Simulation summary

Q: What does detailed balance with unit sticking on optB88-vdW//rev-vdW-DF2 give for Co(CH2CHCH2)(CO)3 adsorbed on Si-terminated CoSi2(111) (remark: the same calculation in rev-vdW-DF2 missed its lab check on binding energies; an adsorbed state has a lower form, perhaps behind a barrier)?
A: The log10 k_des(200 °C) in s⁻¹ is 10.5, the log10 k_des(300 °C) in s⁻¹ is 11.6 and the log10 k_des(400 °C) in s⁻¹ is 12.4.

Q: What does detailed balance with unit sticking on RPBE//rev-vdW-DF2 give for HF on Si-terminated NbSi2(10-12) (remark: the same calculation in rev-vdW-DF2 missed its lab check on binding energies)?
A: The log10 k_des(200 °C) in s⁻¹ is 13.6, the log10 k_des(300 °C) in s⁻¹ is 13.5 and the log10 k_des(400 °C) in s⁻¹ is 13.5.

Task: estimate the detailed balance with unit sticking on RPBE//rev-vdW-DF2 result for atomic Br adsorbed on Si-terminated C54-TiSi2(111) (remark: the same calculation in rev-vdW-DF2 missed its lab check on binding energies).
Answer: log10 k_des(200 °C) in s⁻¹ -11.4, log10 k_des(300 °C) in s⁻¹ -7.0 and log10 k_des(400 °C) in s⁻¹ -3.9

Q: What does detailed balance with unit sticking on optB88-vdW//rev-vdW-DF2 give for HN(CH3)2/RhAl(110) with mixed Al/Rh termination (remark: the same calculation in rev-vdW-DF2 missed its lab check on binding energies)?
A: The log10 k_des(200 °C) in s⁻¹ is 5.3, the log10 k_des(300 °C) in s⁻¹ is 7.2 and the log10 k_des(400 °C) in s⁻¹ is 8.6.

Task: estimate the detailed balance with unit sticking on optB88-vdW//rev-vdW-DF2 result for C2H4 adsorbed on Ru(10-15) (remark: the same calculation in rev-vdW-DF2 missed its lab check on binding energies).
Answer: log10 k_des(200 °C) in s⁻¹ -1.4, log10 k_des(300 °C) in s⁻¹ 1.7 and log10 k_des(400 °C) in s⁻¹ 3.8

Task: estimate the detailed balance with unit sticking on RPBE//rev-vdW-DF2 result for C2H2 adsorbed on Ir(111) (remark: the same calculation in rev-vdW-DF2 missed its lab check on binding energies).
Answer: log10 k_des(200 °C) in s⁻¹ -6.8, log10 k_des(300 °C) in s⁻¹ -2.6 and log10 k_des(400 °C) in s⁻¹ 0.3

Q: What does detailed balance with unit sticking on optB88-vdW//rev-vdW-DF2 give for Si2H6 adsorbed on Si-terminated ZrSi2(021) (axes c < a < b) (remark: the same calculation in rev-vdW-DF2 missed its lab check on binding energies; a pose with a barely broken bond is lower; some starts fell apart, so it may be short-lived)?
A: The log10 k_des(200 °C) in s⁻¹ is 11.2, the log10 k_des(300 °C) in s⁻¹ is 12.0 and the log10 k_des(400 °C) in s⁻¹ is 12.5.

Task: estimate the detailed balance with unit sticking on RPBE//rev-vdW-DF2 result for HfBr3 on Si-terminated HfSi(210) (b < c < a setting) (remark: the same calculation in rev-vdW-DF2 missed its lab check on binding energies).
Answer: log10 k_des(200 °C) in s⁻¹ -8.4, log10 k_des(300 °C) in s⁻¹ -3.8 and log10 k_des(400 °C) in s⁻¹ -0.7